DFT-HSE06 run on a Si dangling bond (backed by two Si and one O) with added Cl near the interface of HfO2/SiO2 on Si(001), 0.5 Å into the Si from interface 4, the lower (001) face of Si against SiO2 (remark: one site in one model; shallow levels aren't counted; a lower structure may be missing) finished: equilibrium charge state for any Fermi level position in the Si gap = 0.00 e
RPBE run on diffusion of the interstitial F along the (112)[1-10] symmetric tilt grain boundary in C11b MoSi2 (remark: not checked against measurements; some host atoms leave their sites in the lowest form) finished: migration energy barrier in the [1-10] direction = 1.45 eV